First-principles data

a-SiO2 with OH coverage of 4.1 nm⁻², Ta atom (bonded to 5 Cl, and to O of the surface) of intact adsorbed TaCl5, 0.69 nm⁻² coverage by r2SCAN ΔSCF on r2SCAN+rVV10 geometries (remark: not checked against measurements; one small patch, and a learned potential made the glass; the surface is metastable, as it has a lower form; less sure for a transition metal in a compound) -> shift in Ta 4f7/2 core ionisation energy relative to tantalum attached to 5 Cl in TaCl5 gas -0.98 eV, initial-state term of ΔE_B(Ta 4f7/2) relative to Ta attached to 5 Cl in TaCl5 gas -0.32 eV, Ta 4f7/2 BE shift due to final-state effects, referenced to Ta with 5 bonded Cl neighbors in TaCl5 vapor -0.66 eV
Σ3 (112)[1-10] symmetric tilt grain boundary in CsCl-type RuAl by DFT (r2SCAN) (remark: not checked against measurements) -> grain boundary energy (γ_gb) 0.633 J m-2, area-normalised excess volume 0.14 Å
amorphous In-Ga-Zn-O (In:Ga:Zn = 2:1:2), O atom (neighbours Ga at 1.87 Å (which has 4 O), Ga at 1.88 Å (4 O), Zn at 2.16 Å (5 O); 1.51 Å from the defect) at an O vacancy (charge +2; the missing O was bonded to 2 In, 1 Ga and 1 Zn; nearest metals Zn at 1.9 Å, Ga at 2.0 Å, In at 2.4 Å, In at 2.6 Å and Ga at 3.3 Å) by HSE06 on r2SCAN geometries (remark: such values missed their lab check; a learned potential made the glass) -> nuclear quadrupole coupling constant C_Q of ¹⁷O 5.70 MHz, quadrupole asymmetry parameter η 0.59
reaction H2* + I* → HI* + H* on Al-terminated θ-CuAl2(001) by RPBE//rev-vdW-DF2 (remark: not checked against measurements) -> reaction energy with each species adsorbed separately 1.31 eV
interstitial O at the Σ3 (111)[1-10] symmetric tilt grain boundary in fluorite NiSi2, solute concentration at the boundary of 1 atom/0.88 nm² by DFT (r2SCAN) (remark: not checked against measurements) -> ΔW_sep per solute atom (Rice-Wang), solute at the most stable site of either fracture surface, negative for embrittlement 0.24 eV, change in ideal work of separation per area, solute in its most stable free-surface site on either side 0.04 J m-2, surface segregation energy from an interstitial site in bulk NiSi2, solute at its most stable site on either fracture surface (negative if bound) -1.47 eV
H3PO4-aided aqueous reaction of water with the SiO2 model cluster Si(OH)2F-OSiH3 that breaks the Si–O bond, extra explicit waters: 3, etchant: 1 M, mechanism: associative by ωB97M-V/SMD//B3LYP-D4 (remark: this method missed its lab check) -> gas-phase electronic contribution to ΔG‡ at 25 °C -38.9 kJ/mol, continuum solvation contribution to ΔG‡ at 25 °C 31.1 kJ/mol, vibrational zero-point term in the activation Gibbs energy at T = 25 °C 1.5 kJ/mol, thermal enthalpy part of the Gibbs energy barrier at 25 °C -6.6 kJ/mol, entropic barrier −TΔS‡ at 25 °C 68.7 kJ/mol
isolated neutral As–Y atom pair, lowest-energy electronic solution found, vs. two non-interacting atoms by scalar-relativistic ωB97M-V (remark: not checked against measurements) -> interatomic potential energy U(r) at r = 2.2 Å -1.883 eV
tetragonal (P42/nmc) HfO2 with Sn on 6.25% of the cation sites, clamped to the polar phase's (111) plane at 0% biaxial strain, in its own lowest orientation, one quasi-random Hf30Sn2O64 cell by r2SCAN+rVV10 (remark: the tetragonal cell is distorted, and is tetragonal only on average) -> density 10.289 g cm⁻³, effective polar phonon frequency 172 cm-1
aqueous cleavage of the Si-N bond of Si(OH)2-NH in the ring Si(OH)2NH(SiH2NH)3 (a cluster model of silicon nitride) by water, in neat water with 3 additional explicit waters, associative route by ωB97M-V/SMD//B3LYP-D4 (remark: this method missed its lab check) -> ΔG of the reactant complex vs. separated reactants (25 °C) 11.6 kJ/mol, Gibbs free energy of the first transition state (Si-O bond formation) relative to the separated reactants at 25 °C 61.3 kJ/mol, free energy of intermediate 1 (adduct) at 25 °C with respect to the separated reactants 58.5 kJ/mol, free energy at 25 °C of the second activated complex (3 hydrogen transfers) relative to the sum of the individual reactant free energies 87.3 kJ/mol, second-intermediate free energy referenced to the free reactants (adduct, 25 °C) 39.6 kJ/mol, ΔG(TS3, Si–N cleavage) vs. separated reactants at 25 °C 40.4 kJ/mol
gas-phase negative ion formation via e⁻ + MnO2 → MnO + O⁻ by PBE0-D3(BJ)//ωB97X-D3(BJ) (remark: not checked against measurements) -> thermodynamic threshold energy at 0 K 2.48 eV
polar orthorhombic Pca21 phase of HfO2 in which lanthanum replaces 6.25% of the cations, filling consecutive cation planes normal to c one at a time, and 1.56% of the oxygen atoms are removed for charge balance, homogeneous switching, Pca2_1 → Pbcm → Pca2_1 with O crossing the cation planes, stress-free Hf30La2O63 cell by r2SCAN+rVV10 (remark: this method missed its lab check; real films switch at far lower fields) -> intrinsic coercive field from max. dE/dP along the path, forward switching 16.3 MV/cm, intrinsic coercive field from the maximum slope of the switching path, backward 16.3 MV/cm
5-atom Pd cluster on the bare α-Al2O3(0001) surface, lowest-energy isomer identified, without surface reaction by DFT-PBEsol (remark: the same calculation in r2SCAN+rVV10 missed its lab check) -> cluster binding energy per atom vs. separated adatoms on the surface (positive = bound) 1.10 eV, binding energy of one atom to the rest of the adsorbed cluster, relative to an isolated adatom (positive if bound) 1.21 eV, energy per atom relative to the bulk metal 1.64 eV, binding energy per atom relative to free atoms (positive = bound) 2.81 eV, energy required to break up into separate 3- and 2-atom clusters on the surface 2.47 eV
RuO2 (No. 136), H at a vacancy trap on the O sublattice, hydrogen with 3 Ru and 1 O in its coordination shell by PBEsol on rescaled r2SCAN geometries (remark: not checked against measurements; run without spin, though r2SCAN would give the crystal moments) -> interstitial H–vacancy binding energy without zero-point correction (positive = attractive) 1.20 eV, E_b(H–vacancy) for interstitial H (positive = bound, incl. r²SCAN ZPE) 1.34 eV
Si (No. 227), (100) cleavage with Bi replacing Si atoms at the fracture plane, bismuth sheet concentration 1.69/nm², equivalent to 1 in every 4 primitive planar cells, neutral supercell, to be split at an interlayer distance of 1.36 Å, Bi in the still intact crystal by DFT (r2SCAN) -> QTAIM atomic charge q(Bi) -0.23 e, minimum Bi-Si distance 2.626 Å, elongation along the sheet normal 0.14 Å
the gas-phase reaction Se(SiH3)Cl → SeCl + SiH3 by r2SCAN-D4//PBE0-D3(BJ) -> BDE at 298 K 279.6 kJ/mol
bare W(110), C atom (in C4H10Ga; bonded to 3 H and C; C-C 1.53 Å) of reacted GaEt3 (split into C4H10Ga (on W) and C2H5 (on W)), coverage 0.88 per nm² by PBEsol ΔSCF on r2SCAN+rVV10 geometries (remark: not checked against measurements; other products may be lower; a charge-transfer final state, so the main line may lie higher) -> C 1s core-level shift vs. C bonded to 3 H and C in gaseous TEGa (adsorbate-free surface work function added) -0.77 eV